Computed values

When a (001)-oriented orthorhombic PtSi surface (5.9 Å film) is calculated with DFT-PBE, the density of states within about 0.2 eV of the Fermi level is 0.528 states/eV per atom.
When a (101̄0)-oriented intermetallic AgNiSn₂ surface in No. 164 (10.8 Å film) is calculated with DFT-PBE (remark: doubtful: the k-mesh, or the interpolation on it, may be too coarse), the density of states within about 0.2 eV of the Fermi level is 0.632 states/eV per atom.
We ran DFT-PBE on Fe3Sn in P63/mmc and found that its density of states within about 0.2 eV of the Fermi level is 0.647 states/eV per atom, its spin polarisation near the Fermi level is -5.26 % and its largest spin moment on one atom is 2.231 μB. As measured, Fe3Sn (P63/mmc) has an ordered moment of 2.27 μB (D0_19, for Fe, 77 K).
When the (001) surface of rutile VO2 in P42/mnm (5.7 Å film) is calculated with DFT-PBE, the density of states within about 0.2 eV of the Fermi level is 0.494 states/eV per atom, the spin polarisation near the Fermi level is 99.21 % and the largest spin moment on one atom is 1.122 μB.
We ran DFT (LDA) on Br₂Cr₂ISb in No. 25 (remark: doubtful) and found that its density of states within about 0.2 eV of the Fermi level is 0.546 states/eV per atom.
When a (110)-oriented B2 AlRu surface (10.5 Å film) is calculated with DFT-PBEsol, the density of states within about 0.2 eV of the Fermi level is 0.931 states/eV per atom.
We ran DFT-PBEsol on the (001) face of cobalt boride (Co₃B) in No. 62 (10.9 Å film) and found that its density of states within about 0.2 eV of the Fermi level is 1.052 states/eV per atom, its spin polarisation near the Fermi level is -57.18 % and its largest spin moment on one atom is 1.552 μB.
When the (001) surface of orthorhombic NiGe in Pnma (11.5 Å film) is calculated with DFT (LDA), the density of states within about 0.2 eV of the Fermi level is 0.456 states/eV per atom.
When a (111)-oriented body-centered cubic Au surface (3.7 Å film) is calculated with DFT (LDA), the density of states within about 0.2 eV of the Fermi level is 0.387 states/eV per atom.
We ran DFT-PBEsol on a (001)-oriented intermetallic Ru₂Pt surface in No. 71 (16.3 Å film) and found that its density of states within about 0.2 eV of the Fermi level is 1.272 states/eV per atom.
We ran DFT-PBE on a (101̄1)-oriented intermetallic Ni₂Cu₃ surface in No. 166 (8.6 Å film) and found that its density of states within about 0.2 eV of the Fermi level is 0.875 states/eV per atom.
We ran DFT-PBEsol on a (100)-oriented ordered VSe₀.₅S₀.₅ surface in No. 59 (9.6 Å film) and found that its density of states within about 0.2 eV of the Fermi level is 1.002 states/eV per atom.
When the (010) face of palladium platinum germanide (Pd₅PtGe₃) in No. 38 (5.8 Å film) is calculated with DFT-PBEsol, the density of states within about 0.2 eV of the Fermi level is 0.323 states/eV per atom.
We ran DFT-PBEsol on the (100) surface of NbWSi4 in C2/m (8.0 Å film) and found that its density of states within about 0.2 eV of the Fermi level is 0.579 states/eV per atom.
When a sheet of Sn3Ge3H2 is calculated with DFT (LDA), the density of states within about 0.2 eV of the Fermi level is 0.047 states/eV per atom.
When a (0001)-oriented hcp Ag surface (9.6 Å film) is calculated with WC, the density of states within about 0.2 eV of the Fermi level is 0.305 states/eV per atom.
We ran DFT-r2SCAN on a (112̄0)-oriented intermetallic AgRu surface in No. 187 (4.0 Å film) and found that its density of states within about 0.2 eV of the Fermi level is 1.564 states/eV per atom.
When a (100)-oriented intermetallic Ca₂Au₂Pb surface in No. 127 (11.7 Å film) is calculated with DFT (LDA) (remark: doubtful), the density of states within about 0.2 eV of the Fermi level is 0.493 states/eV per atom.
When the (11-20) surface of MoWN2 in P-6m2 (7.1 Å film) is calculated with DFT-PBEsol, the density of states within about 0.2 eV of the Fermi level is 0.625 states/eV per atom.
We ran DFT-r2SCAN on lithium titanium oxide (LiTiO₂) in No. 141 and found that its density of states within about 0.2 eV of the Fermi level is 0.289 states/eV per atom.
When a (001) film of Cd (about 11 Å thick, with Zn for the outermost Cd) is calculated with optB86b-vdW, the density of states within about 0.2 eV of the Fermi level is 0.455 states/eV per atom.
When the (010) face of iron nickel boride (FeNiB₂) in No. 26 (7.8 Å film) is calculated with DFT-r2SCAN (remark: doubtful), the density of states within about 0.2 eV of the Fermi level is 0.706 states/eV per atom.
When the (001) face of zirconium nickel arsenide (ZrNi₄As₂) in No. 136 (7.4 Å film) is calculated with WC, the density of states within about 0.2 eV of the Fermi level is 0.795 states/eV per atom.
We ran DFT-PBEsol on a (101̄0)-oriented Mn₂Sc Laves phase surface (12.6 Å film) (remark: doubtful) and found that its density of states within about 0.2 eV of the Fermi level is 1.064 states/eV per atom.